compound & symmetry & functional & result \\
\hline
HfZn$_3$ & No. 139 & r²SCAN & ΔH$_f$ -0.22 eV per atom \\
MnFe$_3$In$_4$O$_{12}$ & No. 59 & r2SCAN+U+rVV10 & volume 11.7 Å³ per atom \\
Mg2WFe & P4/nmm & r²SCAN & mass per unit volume 6.59 g/cc; energy relative to competing phases 57 meV atom⁻¹; cohesive energy E$_c$ 3.96 eV per atom; DOS(E$_F$) 0.47 per eV per atom \\
Co$_3$ZrO$_5$ & No. 7 & r2SCAN+U+rVV10 & mass per unit volume 5.55 g/cc; energy relative to competing phases 40 meV atom⁻¹ \\
GaHf$_3$N$_5$ & No. 6 & r²SCAN & ΔH$_f$ -1.51 eV per atom \\
Sn & Pm-3m & r²SCAN & net magnetic moment μ 0.00 μB/atom \\
BeGa$_2$GeN$_4$ & No. 156 & r²SCAN & net magnetic moment μ 0.00 μB/atom \\
Si3PS & C2/m & r2SCAN+rVV10 & bulk modulus B 40 GPa \\